Compound; Space group; System; Functional; Average distance between the defect Al atom and 3 neighboring O atoms [Å]
cubic Y2O3; Ia-3; Al-vacancy pair (Al_Y–V_O), C1 geometry, q = 0; PBEsol at r2SCAN's lattice; 1.883